Simulation summary

LiAlSi4O10 (P2/c) by r2SCAN → electron effective mass m* 0.54 m_e
Ac2H2SeS (P-3m1) by r2SCAN shifted to the HSE06 gap → RI (long-wavelength limit) 2.44, high-frequency dielectric constant 5.95, RI at 589 nm 2.56, long-wavelength birefringence 0.031, optical anisotropy Δn (589 nm) 0.032, Abbe value 17
Mn6Rh5Au intermetallic (Immm) by r2SCAN → maximum spin moment within an atomic sphere 3.97 μB, ΔE (lowest non-altermagnetic order minus lowest altermagnetic order) -53 meV per magnetic atom
manganese titanium germanide Mn2TiGe (Fm-3m) by r2SCAN → Mn local moment 3.16 μB, Ti local moment -1.19 μB, Ge local moment -0.05 μB
PbMn2I8 (C2/m) by r2SCAN+U+rVV10 → centroid of the occupied I 5p PDOS (E_VBM = 0) -1.70 eV
lanthanum cobalt palladium nitride La2CoPdN (P4/mmm) by r2SCAN (remark: metallic, and in good metals electrons carry most of the heat) → Pugh's ratio B/G 2.57, speed of sound (longitudinal) 4.49 km/s, transverse sound velocity 2.27 km/s, mean sound speed 2.55 km/s, Debye temperature TD 280 K, minimal lattice thermal conductivity (k_min) 0.69 W m⁻¹ K⁻¹
BaLaCuS3 (Pnma) by r2SCAN → effective electron mass in the b direction 0.45 m_e, me*[100] 0.74 m_e, c-axis electron effective mass 1.1 m_e
Rb2UZr2Se6 (C2/m) by r2SCAN+rVV10 → N(EF) with SOC 0.35 per eV per atom